DFT results

Within MACE-MPA-0 (machine-learned potential), In4Si3GeO14 (R-3m) is found to have a formation energy of -2.2 eV per atom.
Within PBEsol+D3(BJ), CsAuS (Cmcm) is found to have a formation energy of -0.8 eV per atom.
AgNaTe (Cmme) was studied in PET-MAD-S 1.6+D3(BJ) (machine-learned potential), where its formation energy equals -0.5 eV per atom.
Within HSE, InAl2Y6Mg3 (Immm) is found to have a formation energy of -0.4 eV per atom.
Within HSE, GaAl3P2Bi2 (R3m) is found to have a formation energy of -0.2 eV per atom.
Pb3Be2S3Se2 (R-3m) was studied in HSE, where its formation energy equals -0.4 eV per atom.
Al5P3As2 (R3m) was studied in DFT-LDA, where its formation energy equals -0.6 eV per atom.
In the lab, ZnAg (β-brass (B2), Pm-3m) shows a formation enthalpy of -6.27 kJ/mol (298 K). Within HSE, ZnAg (I41/amd) is found to have a formation energy of -0.1 eV per atom.
Within HSE, Mg4SiGe (R-3m) (remark: doubtful: it includes the strain energy of another functional's geometry) is found to have a formation energy of -0.3 eV per atom.
Ir6TiZr (P4/mmm) was studied in PET-MAD-S 1.6 (machine-learned potential), where its formation energy equals -0.8 eV per atom.
SmSb2O4Br (P4/mmm) was studied in GGA-PBEsol, where its formation energy equals -1.9 eV per atom.
Within PET-OMAD-S (machine-learned potential), PdTeSe4 (P2/m) is found to have a formation energy of -0.2 eV per atom.